Computed values

HSE06+D3 run on SiH in R-3m finished: computed lowest direct band-gap energy E_dir = 3.156 eV
mTASK run on LuInOSe2 in P4/nmm finished: conduction-band effective mass = 1.89 mₑ
DFT-PBEsol run on AlGa4N2As3 in R3m (remark: without LO-TO splitting) finished: highest phonon wavenumber at q = 0 (without LO–TO splitting) = 603 1/cm
rev-vdW-DF2 run on WZrS2Te2 in P3m1 finished: mean atomic volume = 24.0 Å³ per atom
HISS run on CoB in Pnma, +1.6% biaxial strain in the (001) plane finished: computed bandgap = 0.00 eV; vs experiment: unstrained CoB (Pnma): band gap = 0 eV (a metal, no gap)
DFT-r2SCAN run on rhodium silicide (Rh3Si) in I4/mcm finished: computed bandgap = 0.00 eV
CHGNet 0.3.0 (machine-learned potential) run on c-boron nitride, ε_[111] = +3.6%, uniaxial finished: strain-induced change in total energy = 13.85 meV atom⁻¹, σ (uniaxial, tension positive) = 21.09 GPa
DFT-r2SCAN run on MnCuPtAu in Pmmm finished: ρ_calc = 14.40 g cm⁻³, average distance from each atom to its closest neighbor = 2.710 angstrom, lattice constant a = 3.719 angstrom, unit-cell parameter b = 3.943 angstrom, c = 4.015 angstrom, ⟨dNN⟩ (Cu site, 12-fold coordination) = 2.753 angstrom